First-principles data

compound  space group  case  method  result
ZrSnS4  -  2D sheet  DFT (PBEsol)  mean nearest-neighbor separation 2.547 Å; thickness t measured between outermost atomic centres 2.926 Å; a 3.631 Å; unit-cell edge length b 6.381 Å; average distance from the S site to its 3 nearest neighbors 2.569 Å
RhTe2  P-3m1  on the lattice of CoTe2  rev-vdW-DF2  mean nearest-neighbor separation 2.621 Å; average distance from the Rh site to its 6 nearest neighbors 2.621 Å
CoSbO4  I-4m2  biaxially strained by +1.6% in the (100) plane, cell otherwise fixed  DFT (PBE)  mean nearest-neighbor separation 1.952 Å; shortest Co–neighbor distance in the first coordination shell 1.906 Å; distance from Co to its farthest first-shell neighbor 2.023 Å
GeC5Si2  Cm  +2% uniaxial strain along [100], other dimensions held  r2SCAN meta-GGA  mean nearest-neighbor separation 1.754 Å; shortest C–neighbor distance in the first coordination shell 1.587 Å; distance from C to its farthest first-shell neighbor 2.021 Å
MnFe5  P-3m1  biaxially strained by +1.5% in the (0001) plane, cell otherwise fixed  DFT (PBEsol)  mean nearest-neighbor separation 2.402 Å; shortest Mn–neighbor distance in the first coordination shell 2.408 Å; distance from Mn to its farthest first-shell neighbor 2.440 Å
NbTaMo2  Fm-3m  -3% biaxial strain in the (001) plane, other dimensions held  DFT (PBEsol)  mean nearest-neighbor separation 2.710 Å; shortest Ta–neighbor distance in the first coordination shell 2.710 Å; distance from Ta to its farthest first-shell neighbor 2.710 Å
elpasolite Cs2KInF6  Fm-3m  +4.5% shear deformation between [110] and [001]  DFT (PBE)  mean nearest-neighbor separation 2.395 Å; shortest Cs–neighbor distance in the first coordination shell 3.269 Å; distance from Cs to its farthest first-shell neighbor 3.439 Å
Sc2InGaO6  R3  +4.5% shear deformation between [0001] and [11-20]  DFT (PBEsol)  mean nearest-neighbor separation 2.007 Å; shortest O–neighbor distance in the first coordination shell 1.936 Å; distance from O to its farthest first-shell neighbor 2.291 Å
NbWSSe3  P3m1  biaxially strained by -3% in the (0001) plane, cell otherwise fixed  PBE+D3(BJ)  mean nearest-neighbor separation 2.503 Å; shortest Nb–neighbor distance in the first coordination shell 2.555 Å; distance from Nb to its farthest first-shell neighbor 2.558 Å
TiSSe  P3m1  on the lattice of HfSSe  rVV10  mean nearest-neighbor separation 2.542 Å; average distance from the Ti site to its 6 nearest neighbors 2.572 Å
Cu2FeSnS4  Fmm2  uniaxial ε_[100] = +1.5%, ε_⊥ = 0  DFT (PBEsol)  mean nearest-neighbor separation 2.290 Å; shortest Fe–neighbor distance in the first coordination shell 2.253 Å; distance from Fe to its farthest first-shell neighbor 2.257 Å
LuYSc2O6  R32  in the unit cell of LaYSc2O6  r2SCAN meta-GGA  mean nearest-neighbor separation 2.130 Å; average distance from the Lu site to its 3 nearest neighbors 2.164 Å
Ti2VMoN4  Cm  biaxially strained by +3.6% in the (010) plane, cell otherwise fixed  DFT (PBE)  mean nearest-neighbor separation 2.052 Å; shortest V–neighbor distance in the first coordination shell 2.024 Å; distance from V to its farthest first-shell neighbor 2.359 Å
InGaAsSb  Pmm2  on the lattice of InGaPSb  r2SCAN meta-GGA  mean nearest-neighbor separation 2.542 Å; average distance from the As site to its 4 nearest neighbors 2.545 Å
MgCd2S2Se  P3m1  -2.4% biaxial strain in the (11-20) plane, other dimensions held  DFT (PBEsol)  mean nearest-neighbor separation 2.465 Å; shortest Cd–neighbor distance in the first coordination shell 2.486 Å; distance from Cd to its farthest first-shell neighbor 2.590 Å
Hg2ZnTe3  C2  biaxially strained by +2% in the (100) plane, cell otherwise fixed  DFT (PBEsol)  mean nearest-neighbor separation 2.689 Å; shortest Te–neighbor distance in the first coordination shell 2.652 Å; distance from Te to its farthest first-shell neighbor 3.144 Å
Zn2SeTe  P3m1  +3% shear deformation between [1-100] and [0001]  DFT (PBEsol)  mean nearest-neighbor separation 2.490 Å; shortest Zn–neighbor distance in the first coordination shell 2.443 Å; distance from Zn to its farthest first-shell neighbor 2.631 Å
Pb2ZrHfO6  P4mm  on the lattice of Pb2ZrTiO6  DFT (PBE)  mean nearest-neighbor separation 2.114 Å; mean radius of the first coordination shell around the hafnium site 1.954 Å
YZnTlC2  P-4m2  in the unit cell of ScZnTlC2  DFT (PBE)  mean nearest-neighbor separation 2.344 Å; average distance from the Y site to its 4 nearest neighbors 2.301 Å
In3GaTeSe3  P3m1  biaxially strained by +2.4% in the (0001) plane, cell otherwise fixed  PBE+D3(BJ)  mean nearest-neighbor separation 2.679 Å; shortest Te–neighbor distance in the first coordination shell 2.705 Å; distance from Te to its farthest first-shell neighbor 2.705 Å
NaAuCl2  Amm2  in the unit cell of NaAgCl2  DFT (PBEsol)  mean nearest-neighbor separation 2.623 Å; average distance from the Au site to its 5 nearest neighbors 2.676 Å
TaNb4P5  P-6m2  +2% biaxial strain in the (0001) plane, other dimensions held  DFT (PBEsol)  mean nearest-neighbor separation 2.551 Å; shortest Nb–neighbor distance in the first coordination shell 2.550 Å; distance from Nb to its farthest first-shell neighbor 2.553 Å
RbNaO8Br2  R3m  in the unit cell of RbNaO8Cl2  PBE+D3(BJ)  mean nearest-neighbor separation 1.858 Å; average distance from the Br site to its 4 nearest neighbors 1.650 Å
Sr2ZrPbO6  P4/mmm  on the lattice of Ba2ZrPbO6  DFT (PBE)  mean nearest-neighbor separation 2.293 Å; average distance from the Sr site to its 12 nearest neighbors 3.026 Å